Simulation summary

With rev-vdW-DF2, we obtain for RbPBr6 (space group C2/m) (biaxially strained by +3% in the (001) plane) a volume per atom of 34.5 A^3/atom.
Calculations on RbK2I3 (space group P-3m1) with r²SCAN yield a hole conductivity effective mass (directional harmonic mean) of 1.148 mₑ.
Calculations on Mg2AsCl (space group P4/mmm) with GGA-PBEsol (remark: without LO-TO splitting) yield a maximum zone-center phonon frequency (no LO-TO splitting) of 310 1/cm.
Calculations on Cs2RbZn3H9 (space group R-3m) with vdW-DF2 yield a ΔEf of -0.06 eV per atom.